According to r2SCAN+D3(BJ)-ATM, a neutral O vacancy (site 1 of 4) in MgZn7O8 (C2) (32-atom cell, from the pure elements) has an E<sub>form</sub> of 4.11 eV.

According to r2SCAN, cubic ZrAl<sub>3</sub> has a density of states within about 0.4 eV of the Fermi energy of 0.427 states/eV per atom.

According to HSE06, CsInBr3 (Fm-3m) has a calculated E<sub>g</sub> (direct) of 2.309 eV.

According to TM, a neutral native F interstitial in Cs<sub>2</sub>TcF<sub>6</sub> (P-3m1, No. 164) (27-site supercell, all Δμ = 0 relative to the elemental phases) (remark: doubtful: it includes the strain energy of another functional's geometry) has an E<sub>form</sub> of -2.24 eV.